Computed values

Q: What does r²SCAN give for the (001) surface of Ir2Co in I4/mmm (10.9 Å film)?
A: The net spin moment is 1.01 μB/atom.

Task: estimate the GGA-PBEsol result for the (110) surface of FePt4Pd in P4/mmm (5.8 Å film).
Answer: net spin moment 0.66 μB/atom

Task: estimate the GGA-PBEsol result for MnPdCo6 in P-6m2.
Answer: net spin moment 1.58 μB/atom

Task: estimate the r²SCAN+rVV10 result for a freestanding sheet of HfVSnS6 in Cm (thickness 1 layer).
Answer: net spin moment 0.11 μB/atom